Within r²SCAN, Ga2Te5 (I4/m) (-1.2% biaxial strain in the (001) plane) (remark: without LO-TO splitting) is found to have a top zone-centre optical mode of 237 1/cm.

Li2CaMgBr4Cl2 (P1) was studied in PBEsol (remark: without LO-TO splitting), where its top zone-centre optical mode equals 296 1/cm.

FeGa2Si (P63/mmc) (-1.2% biaxial strain in the (0001) plane) was studied in r²SCAN (remark: without LO-TO splitting), where its top zone-centre optical mode equals 407 1/cm.

Within PET-OMat-S (machine-learned potential), CaLaPd2As2 (P-3m1) (+1.2% uniaxial strain along [11-20]) (remark: without LO-TO splitting) is found to have a top zone-centre optical mode of 206 1/cm.

ordered Mg0.2Zn0.8Se0.6Te0.4 (R3m) (+1% biaxial strain in the (0001) plane) was studied in PET-OMat-S (machine-learned potential) (remark: without LO-TO splitting), where its top zone-centre optical mode equals 299 1/cm.

Within PBEsol, CsVAs2 (Fd-3m) (remark: without LO-TO splitting) is found to have a top zone-centre optical mode of 359 1/cm.

ThSe2Cl2 (C2/m) (+3% biaxial strain in the (001) plane) was studied in HSE06+D3(BJ) (remark: without LO-TO splitting), where its top zone-centre optical mode equals 302 1/cm.

Ba2CrSbO6 (Fm-3m) was studied in PBEsol (remark: without LO-TO splitting), where its top zone-centre optical mode equals 720 1/cm.

W2Pt3 (I4/mmm) (on the lattice of Cr2Pt3) was studied in r²SCAN (remark: doubtful: it relaxed to a cell whose proportions differ from the given one's by over 8%; without LO-TO splitting), where its top zone-centre optical mode equals 210 1/cm.

TiWS2Te2 (P-6m2) (+1% uniaxial strain along [11-20]) was studied in rVV10 (remark: without LO-TO splitting), where its top zone-centre optical mode equals 341 1/cm.

GaAl3N4 (R3m) was studied in r²SCAN (remark: without LO-TO splitting), where its top zone-centre optical mode equals 842 1/cm.

Within N12, TaCr2Mn (F-43m) (+2.4% biaxial strain in the (111) plane) (remark: without LO-TO splitting) is found to have a top zone-centre optical mode of 300 1/cm.

NbPt2 (Immm) was studied in HSEsol (remark: without LO-TO splitting), where its top zone-centre optical mode equals 207 1/cm.

Within PBEsol, Zr2TiRh (P4/mmm) (remark: without LO-TO splitting) is found to have a top zone-centre optical mode of 237 1/cm.

WSi2C3 (Imm2) (+0.75% uniaxial strain along [001]) was studied in PET-OMat-S (machine-learned potential) (remark: without LO-TO splitting), where its top zone-centre optical mode equals 738 1/cm.

Within PBEsol, ordered In0.5Ga0.5As0.75Sb0.25 (P3m1) (+1% biaxial strain in the (0001) plane) (remark: without LO-TO splitting) is found to have a top zone-centre optical mode of 243 1/cm.